r2SCAN predicts that monoclinic Al₉Mn₃Ca in C2/m (remark: the magnetic order is undecided) has a largest site-resolved magnetic moment of 2.82 μ_B, a saturation magnetic polarisation Js of 0.00 T, an absolute spin polarisation at the Fermi level of 0.00 % and a FM stabilisation energy against the most favourable competing order of -13 meV per magnetic atom.
r2SCAN gives TlTcO3 in Pm-3m a bulk modulus B0 of 198 GPa.
r2SCAN gives trigonal VNbC in P3m1 a theoretical band gap of 0.00 eV.
r²SCAN+rVV10 predicts that rhombohedral GaSr₂SbO₆ in R-3 has a calculated density of 6.35 g/cc, a signed distance to the hull of all other phases (positive above) of -37 meV per atom and a cohesive energy (E_coh) of 5.23 eV/atom. Experimentally, GaSr2SbO6 (tetragonal, I4/m) has a density of 6.22 g/cm³.
r2SCAN gives the orthorhombic In₂ZnAg₂S₅(011) surface in C222₁ a surface energy per unit area of 0.44 J m⁻².
r2SCAN predicts that Nb3TeI7 in P3m1 has an electronic part of the relative permittivity at the r²SCAN level of 8.49.
r²SCAN+rVV10 predicts that the trigonal SbSe₂(0001) surface in P-3m1 has an electron work function of 5.45 eV.
r²SCAN+DMFT at 600 K with a fixed double counting, paramagnetic, with an assumed rate for phonons gives Fe2Co3Ge in P-3m1 a dc resistivity ρ at T = 600 K (DMFT) of 153 μΩ cm and a S(600 K) from paramagnetic DMFT of -26 uV/K.
HSE06+D3 gives trigonal ZrMgF₆ in P312 a frequency of the highest-intensity Raman-active mode at the HSE06 level of 586 cm-1, an absolute Raman efficiency of the dominant line above 50 cm⁻¹ at the HSE06 level of 18.8 10⁻⁹ per cm and steradian, a total Raman dS/dΩ (HSE06, non-LO modes with ω > 50 cm⁻¹) of 42.4 10⁻⁹ per cm and steradian, a fraction of the total integrated Raman intensity in the strongest peak (HSE06) of 44 % and a maximum phonon frequency ω_max at Γ (HSE06, no NAC) of 586 cm-1.
Meep, on r²SCAN predicts that tetragonal Ni₂Sr₃O₆ in I4/mmm has a 365 nm extinction ratio as a wire-grid polarizer of 4.6 dB and a WGP transmittance at 365 nm of 73 %.
r2SCAN predicts that the hexagonal SnRhTh(20-21) surface in P-62m has a surface energy per unit area of 1.27 J m⁻².
r2SCAN gives monoclinic GaBeCuSe₃ in Cm an atomic volume of 20.2 Å3/atom.
Boltzmann equation in r²SCAN+rVV10 predicts that triclinic Nb₂Te₉ in P-1 has a ratio of coherence conductivity κc to total lattice thermal conductivity κL at room temperature (BTE with the r2SCAN functional) of 9.41 %, an anisotropy factor κ_lat(max)/κ_lat(min) at room temperature from the BTE with the r2SCAN meta-GGA of 5.95, a minimum principal component of κph(300 K) from the BTE at the r²SCAN level of 0.27 W m-1 K-1, a mean relative spectral width of the phonon modes at room temperature from Boltzmann transport theory at the r²SCAN level of 1.93 % and an average lattice thermal conductivity at room temperature from the Boltzmann transport equation with r2SCAN of 0.77 W m-1 K-1.
HSE06 predicts that monoclinic AlLiSi₂O₆ in C2/c has a theoretical smallest direct band-gap energy Eg,dir of 7.65 eV, a calculated density of 3.17 g/cc and a signed distance to the hull of all other phases (positive above) of 30 meV per atom. Experiment gives it a density of 3.2 g/cm³ (α-spodumene, approximate value).
r²SCAN+rVV10, from the optical spectrum predicts that orthorhombic In₂RhLa in Cmcm has an intraband plasma frequency of 3.77 eV.
r²SCAN+rVV10 gives rhombohedral In₆TeO₁₂ in R-3 a calculated density of 7.23 g/cc, a signed distance to the hull of all other phases (positive above) of -1 meV per atom and a cohesive energy (E_coh) of 4.53 eV/atom.